Calculated properties

* near-interfacial V_O in an amorphous Al2O3/InGa3Zn2O8 bilayer, both layers amorphous, 5.0 Å from interface 1 in a-InGa3Zn2O8, coordinated by 2 Ga and 2 Zn: HISS (remark: one site in one model; a metastable level in HSE06; the glass itself may hold the carrier; includes a wider rearrangement of the stack; not converged with the cell's size; a lower structure may be missing; the same calculation in HSE06 missed its lab check) E(+2/+1) − E_V, with E_V of amorphous InGa3Zn2O8 3.69 eV